CaAgTe2 (P4/mmm) / SevenNet-l3i5 (machine-learned potential) / lowest zone-center optical phonon frequency (negative if imaginary) -25.78 cm-1
Au4Ga3P3 (P3m1, #156) / PET-OMAD-S (machine-learned potential) / lowest zone-center optical phonon frequency (negative if imaginary) -33.65 cm-1
HfTiFe3P2 (R3m, #160) / DFT (PBEsol) / lowest zone-center optical phonon frequency (negative if imaginary) 142.2 cm-1 / strong-absorption edge at α = 10 × 10⁴ cm⁻¹ 1.104 eV / optical reflectivity at a wavelength of 589 nm 54.94 % / RI at 589 nm 4.718 / imaginary part of the refractive index at 589 nm 3.030 / RI at 193 nm 1.875
BaPbCoGe2 (I4mm, #107) / DFT (PBEsol) / lowest zone-center optical phonon frequency (negative if imaginary) 70.81 cm-1
Pt4Ge (P-1, #2) / DFT (PBEsol) / lowest zone-center optical phonon frequency (negative if imaginary) 48.99 cm-1
Li3MoO3Cl3 (R3, #146) / PET-OMAD-S (machine-learned potential) / lowest zone-center optical phonon frequency (negative if imaginary) 62.20 cm-1
t-Te / DFT (r2SCAN) / lowest zone-center optical phonon frequency (negative if imaginary) 82.21 cm-1
Mo3Nb7 (C2/m, #12) / SevenNet-l3i5 (machine-learned potential) / lowest zone-center optical phonon frequency (negative if imaginary) 85.82 cm-1
MgCl2, sheet, -0.5% biaxial strain in its plane / DFT-LDA / lowest zone-center optical phonon frequency (negative if imaginary) 161.2 cm-1
Hf2PtNiSi2 (R3m, #160) / DFT (PBEsol) / lowest zone-center optical phonon frequency (negative if imaginary) 91.09 cm-1
C24H20ClNO2Se2 (P-1) / r2SCAN+D3(BJ) / lowest zone-center optical phonon frequency (negative if imaginary) 24.37 cm-1
Li3LuAs2 (P-3m1, #164) / hybrid DFT (HSE06) / lowest zone-center optical phonon frequency (negative if imaginary) 110.0 cm-1
BiAs5S2Te7 (Cm) / rVV10 / lowest zone-center optical phonon frequency (negative if imaginary) -54.87 cm-1
ordered Mo0.5W0.5Se3 (P4mm, #99) / PET-OMAD-S (machine-learned potential) / lowest zone-center optical phonon frequency (negative if imaginary) -68.25 cm-1
MoPd3Si5 (P3m1, #156) / PET-OMat-S (machine-learned potential) / lowest zone-center optical phonon frequency (negative if imaginary) 41.26 cm-1
ZrAgIn (P-62m, #189) / DFT (PBEsol) / lowest zone-center optical phonon frequency (negative if imaginary) 67.80 cm-1
FeAg2Cu3Sn6 (P3m1, #156) / PET-OMat-S (machine-learned potential) / lowest zone-center optical phonon frequency (negative if imaginary) 36.97 cm-1
Pt4Ni3PdAu4Al4 (I4mm) / PET-OMat-S (machine-learned potential) / lowest zone-center optical phonon frequency (negative if imaginary) 49.73 cm-1
Ni2AgAl4 (R3m) / EAM (force field) (remark: doubtful: it relaxed to a cell whose proportions differ from the given one's by over 8%) / lowest zone-center optical phonon frequency (negative if imaginary) 43.67 cm-1
Xe (P63/mmc, #194), at 1.5 GPa / DFT-LDA / lowest zone-center optical phonon frequency (negative if imaginary) 35.79 cm-1
C13H9NSe (P212121, #19), at 1 GPa / HSE06+D3(BJ) / lowest zone-center optical phonon frequency (negative if imaginary) 23.63 cm-1
SrRhO3 (P63/mmc, #194) / MACE-MPA-0 (machine-learned potential) / lowest zone-center optical phonon frequency (negative if imaginary) -117.5 cm-1
Ga7NP6 (R3m, #160) / MACE-MPA-0 (machine-learned potential) / lowest zone-center optical phonon frequency (negative if imaginary) 41.35 cm-1
Y3PdNiCuSi3 (P-6, #174) / DFT (PBEsol) / lowest zone-center optical phonon frequency (negative if imaginary) 110.0 cm-1
C8H6F3NO (P-1) / r2SCAN+D3(BJ) / lowest zone-center optical phonon frequency (negative if imaginary) 40.67 cm-1
SnSi7 (P-4m2) / SevenNet-0 (machine-learned potential) / lowest zone-center optical phonon frequency (negative if imaginary) 90.89 cm-1
CsH (Pm-3m), +3% biaxial strain in the (111) plane, other dimensions held / DFT (PBEsol) / lowest zone-center optical phonon frequency (negative if imaginary) 282.3 cm-1 / average high-frequency dielectric constant 3.800 / polarization-averaged long-wavelength refractive index 1.950 / birefringence n∥ − n⊥ relative to the optic axis -0.003; vs experiment: unstrained CsH (Fm-3m): refractive index = 1.28 (at 589 nm)
Y6ScAlN8 (P2/m) / PET-OMAD-S (machine-learned potential) / lowest zone-center optical phonon frequency (negative if imaginary) -55.42 cm-1
Pd4Ge (P-1, #2) / PET-OMat-S (machine-learned potential) / lowest zone-center optical phonon frequency (negative if imaginary) 65.80 cm-1
Ti6AlGa2N3 (C2/m, #12) / DFT (PBEsol) / lowest zone-center optical phonon frequency (negative if imaginary) 124.4 cm-1
cristobalite-like GeSe2 (I-42d, #122) / DFT (PBEsol) / lowest zone-center optical phonon frequency (negative if imaginary) 47.11 cm-1
Ir4NiCu5 (P3m1, #156) / MACE-MPA-0 (machine-learned potential) / lowest zone-center optical phonon frequency (negative if imaginary) 28.44 cm-1